## ordered PtSe$_{1.25}$S$_{0.25}$Te$_{0.5}$ (#1)
HSE06+D3(BJ) results
remark: doubtful: it includes the strain energy of another functional's geometry
formation energy: -0.44 eV/atom

## YNbSn (#129)
MACE-MPA-0 (machine-learned potential) results
formation energy: -0.48 eV/atom

## ZrTaC (#12)
PET-MAD-S 1.6 (machine-learned potential) results
formation energy: -0.71 eV/atom

## NaAlSnPbO$_6$ (#146)
LDA results
formation energy: -2.08 eV/atom

## Sc$_2$InN (#63)
r²SCAN results
formation energy: -1.30 eV/atom

## LaRh$_4$Hg (#216)
GGA-PBEsol results
formation energy: -0.26 eV/atom

## ordered Hf$_{0.25}$Zr$_{0.75}$TiAs (#38)
GGA-PBEsol results
formation energy: -1.04 eV/atom

## Mg2Rh (P-62m)
PET-OMat-S (machine-learned potential) results
formation energy: -0.36 eV/atom